Calculated properties

Compound, Symmetry, System, Theory, Remark, Result
"thermal ALD of Pt on Pt(111) from PtF6, then Si2H6", -, "doses: 10 Pa for 2 s then 100 Pa for 10 s, with 5 s purges", a mean-field microkinetic model on rev-vdW-DF2 (worse than guessing on published processes), "this model missed its lab check; some by-products' volatility is assumed; saturation is unsure, as dense layers rebuild the surface; rests on which adsorbates are assumed to crowd each other; the precursor may go on decomposing, so the real window may end far lower; the film may be impure; by-products leave only because the model's crowding weakens their binding; the window has gaps", highest temperature of the ALD window (scanned from 50 to 400 °C) 400 °C
NiSi2, Fm-3m, -, r²SCAN, -, bulk modulus (uniform strain with no internal relaxation) 159 GPa
bare InAs(110), -, "N atom (in H3N2; bonded to 2 H and N, and to In of the surface) of the adsorbed product of the step N2H4 → NHNH2* + H* (N2H4 dissociates at a bond to H), coverage 0.64 per nm²", HSE06 ΔSCF on r2SCAN+rVV10 geometries, not checked against measurements; the product may have lower forms, core-level N 1s binding-energy shift (relative to N bonded to 2 H and N in gaseous N2H4) -1.25 eV
Ru₂Al₃, "I4/mmm, no. 139", "unsupported 0.36-nm-thick nanosheet with (101) faces, made, 6 atomic layers, both faces Al-terminated and cut 0.58 Å above the next Al layer, 300 K, current along [1-1-1]", r²SCAN, not checked against measurements; partly reconstructed from the ideal cut, ballistic conductance per width 1.52 G₀/nm; ballistic conductance per cross-sectional area 0.327 ×10¹⁵ S/m²; ratio to the bulk's ballistic conductance per area 1.00; ratio to the bulk's conductivity (at the same constant relaxation time) 0.669
the reaction Cu(hfac)(vtms)(g) + 8 O3(g) + 5/2 H2(g) → Cu(s) + vtms(g) + 5 CO2(g) + 8 O2(g) + 6 HF(g), -, "hfac: hexafluoroacetylacetonate, vtms: vinyltrimethylsilane, SiC5H12", RPBE//rev-vdW-DF2, "this method missed its lab check, putting depositions too far uphill", electronic reaction energy -32.08 eV; reaction free energy with each gas at 1 bar (200 °C) -38.00 eV; reaction free energy with each gas at 1 bar (300 °C) -39.29 eV; reaction free energy with each gas at 1 bar (400 °C) -40.56 eV
"reactant-side complex (gas-phase oxidative addition, RhH(PF₃)₃ + HI → RhH₂I(PF₃)₃)", -, singlet, r2SCAN-D4//ωB97X-D3(BJ), not checked against measurements, enthalpy at 298 K relative to the separated reactants -47.3 kJ/mol
amorphous InGaO_x (In/Ga = 1/2), -, "O atom (bonded to 4 In; 3.37 Å from the defect) at an O vacancy holding one H (charge -1; as H on metal; the missing O was bonded to 2 Ga; nearest metals Ga at 1.4 Å, Ga at 1.7 Å, Ga at 2.6 Å, In at 2.9 Å and In at 3.5 Å)", LAK on r2SCAN geometries, "such values missed their lab check; a learned potential made the glass; metals trap two of the electrons, and in HSE06 such forms are almost never as stable as charge +1", quadrupole coupling C_Q of ¹⁷O -2.87 MHz
"amorphous multicomponent oxide with In, Ga and Zn cations in a mole ratio of 3:1:1", -, "O atom (bonded to 3 In and 1 Zn; 2.62 Å from the defect) at interstitial H (charge -1; as H on metal; nearest metals Zn at 1.9 Å, In at 1.9 Å, In at 2.1 Å, In at 3.1 Å and In at 3.2 Å)", HSE06 on r2SCAN geometries, such values missed their lab check; a learned potential made the glass; usually not the lowest form at this charge; includes a lasting rearrangement of the glass, quadrupole coupling C_Q of ¹⁷O 3.17 MHz
"substrate-free HfO₂ film 6 cation layers thick, cut parallel to the (100) plane of the antipolar Pbca crystal", -, "indexed on a 10.0 × 5.2 × 5.0 Å cell, with 4 H2O taken up on each face per 26 Å² cell", HSE06 on r2SCAN+rVV10 geometries, not checked against measurements; the bare film is only metastable; some molecules are loosely bound and turn easily; sensitive to the arrangement of H, "change in ionisation energy from the bare film (from the bulk band edge, mean of both faces) 0.05 eV"
the aqueous cleavage of the Si-O bond of Si(OH)3-OSi(CH3)3 (a cluster model of a silylated oxide or low-k film) by HF2⁻, -, "3 further explicit waters, etchant at 1 mol/L, associative path", ωB97M-V/C-PCM//B3LYP-D4, this method missed its lab check, "Gibbs energy barrier at 25 °C (largest rise from the reactants or any minimum reached first) 91.3 kJ/mol; log10 of the Eyring rate per bond in s⁻¹ (25 °C, 1 mol/L of etchant) -3.2"
"Si(110), with one H on each top Si atom, after replacing 9.6 H per nm² by I", -, "reaction H(surface) + 1/2 I2(g) → I(surface) + 1/2 H2(g), 1.25 nm² cell", RPBE//r2SCAN+rVV10, "r2SCAN+rVV10 missed its lab check on metals; a rebuilt layer, which a real surface needn't reach", mean reaction energy (from zero up to this coverage) -0.07 eV
fluorinated β-Ga₂O₃ (010) surface with an F coverage of 11.6 nm⁻², -, "ligand transfer F* + AlH(CH3)2 → H* + AlF(CH3)2, which hands H to a top Ga atom (originally bonded to 3 F and 2 O), 1.37 nm² cell", RPBE//r2SCAN+rVV10, "r2SCAN+rVV10 missed its lab check on barriers; a lower path may exist; a more strongly bound state lies off this path; the surface is metastable, as it has a lower form", "overall barrier (largest rise from any state to a later one, desorption included) 0.48 eV"
the reaction Al(CH3CH(CH2)CH3)F* → Al(CH3CH(CH2)CH3)* + F* on Al-terminated Ni2Al3(10-11), -, -, rev-vdW-DF2, this method puts whole depositions too far uphill, reaction energy (each species adsorbed separately) -0.30 eV
"fluorinated (0001)-oriented alpha-phase Al₂O₃, fluorine areal density 15.3×10¹⁴ cm⁻²", -, "ligand transfer F* + SiBr4 → Br* + SiFBr3, which hands Br to a top Al atom (originally bonded to 3 O and 3 F), 1.37 nm² cell", r2SCAN+rVV10, this method missed its lab check on barriers; a higher saddle may lie on the way; a surface atom is also pulled from its site, "activation barrier (from the adsorbed state) 3.20 eV; transition-state energy (relative to the separated reactants) 2.84 eV; reverse barrier (from the adsorbed products) 0.92 eV; overall barrier (largest rise from any state to a later one, desorption included) 3.20 eV"
Pt diffusion along the coincidence interface of Rh(111) with O-terminated α-quartz SiO2(0001), -, "matched at 13:4 surface cells, rotated by 13.9°, SiO2 strained by -1.5% and -1.5%", r²SCAN, this method missed its lab check; an idealized interface, segregation energy from its most stable site in bulk Rh (negative if bound) -0.14 eV
ZrC, "Fm3̄m, no. 225", "in tension along [111], other stresses relaxed", r²SCAN, -, "transverse strain (along [1-10], at 1% tensile strain) -0.2 %; transverse strain (along [1-10], at 2.5% tensile strain) -0.5 %; transverse strain (along [1-10], at 5% tensile strain) -0.9 %; transverse strain (along [1-10], at 7.5% tensile strain) -1.3 %; transverse strain (along [1-10], at 10% tensile strain) -1.6 %; transverse strain (along [1-10], at 12.5% tensile strain) -1.9 %"
gas-phase ligand-exchange reaction WH(CH₃)₅ + AlH₃ → WH₂(CH₃)₄ + AlH₂(CH₃), -, -, PW6B95-D3(BJ)//ωB97X-D3(BJ), not checked against measurements, reaction enthalpy at 298 K -51.7 kJ/mol
β-Si₃N₄(0001) with NH₂ and NH coverages of 6.0 and 6.0 nm⁻², -, "band of the N-H stretch of hydrogen-bonded NH2 bonded to Hf and Si (one mode per cell) at the reacting site after the step N-HfCl2(NH2)* + NH3 → N-HfCl(NH2)2* + HCl (earlier: HfCl4 binds at N-H and loses Cl as HCl, then NH3 replaces the grafted group's Cl with NH2, releasing HCl), 1.5 nm² cell", rev-vdW-DF2, such values missed their lab check in r2SCAN+rVV10; the product may have lower forms, harmonic wavenumber 3049 cm-1
zinc-blende ZnS, -, "S-on-Zn antisite defect (S_Zn), charge +1, Cs but nearly C2v symmetry, local vibrational mode: the highest of 3", r²SCAN, -, "share of the mode's kinetic energy (on the defect's S) 0.45; share of the mode's kinetic energy (on an S 2.13 Å from the defect's S, the higher in share of 2 such) 0.24; share of the mode's kinetic energy (on an S 2.13 Å from the defect's S, the lower in share of 2 such) 0.23; angle of the motion from a ⟨100⟩ direction (for the defect's S) 1 degrees"
amorphous In-Ga-Zn oxide (In:Ga:Zn = 5:1:3), -, "In atom (bonded to 5 O and 1 H; to 5 O without the defect; 2.31 Å from the defect) at an O vacancy with one H 3.7 Å away (charge +1; as H on metal; the missing O was bonded to 3 In and 1 Zn; the metals nearest to the vacant site are Zn at 1.6 Å, In at 2.1 Å, In at 2.6 Å, Zn at 3.0 Å and In at 3.0 Å)", r²SCAN, "not checked against measurements; a learned potential made the glass; without the cell's charged background, about 0.2 eV higher per unit of positive charge; with the core hole its sign may differ", initial-state In 1s binding-energy shift (relative to its element's mean in the defect-free film) -0.02 eV; initial-state In 1s binding-energy shift (relative to the same atom without the defect) 0.01 eV
an O vacancy holding one H in amorphous In-Ta oxide (In:Ta = 5:1), -, mean over sites, HISS, "a learned potential made the glass; not checked against measurements; single trapped electrons weren't searched, and may be lower in hybrids; at some sites another trap is over 1 eV lower", "transition level below conduction band (+1/-1) -0.39 eV; transition level below conduction band (+1/-1, after any downhill hop at each charge) -0.51 eV"
amorphous InZnO_x (In/Zn = 1/5), -, "In atom (bonded to 5 O; 3.38 Å from the defect) at an O vacancy holding two H (charge 0; as two H on metals; the missing O was bonded to 4 Zn; nearest metals Zn at 1.9 Å, Zn at 1.9 Å, Zn at 2.3 Å, Zn at 2.4 Å and Zn at 3.1 Å)", r²SCAN, "such values missed their lab check, which had only other elements; a learned potential made the glass", quadrupole coupling C_Q of ¹¹⁵In -154 MHz; field-gradient asymmetry η 0.87
BN, P63mc, "wurtzite structure, in shear on (0001) along [1-100], other stresses relaxed", r²SCAN, past the first instability in r2SCAN, distance between the B-N neighbours that the load stretches most (at 28% shear strain) 1.742 Å; distance between the B-N neighbours that the load stretches most (at 31.5% shear strain) 1.782 Å; distance between the B-N neighbours that the load stretches most (at 32.4% shear strain) 1.792 Å
monoclinic ZrO₂, "P2₁/c, no. 14", "N interstitial (Nᵢ), net spin 0 μB at charge +1 and 1 μB at charge 0, in a metastable form at charge +1", DD-r2SCAN, a lower electronic state was found; one charge is never the lowest (negative U); one vibration describes it poorly; such values missed their lab check, "Huang Rhys factor (charge +1, from the geometry of charge 0) 42; effective phonon energy (charge +1, along the +1/0 configuration coordinate) 48 meV; effective phonon energy (charge 0, along the +1/0 configuration coordinate) 36 meV"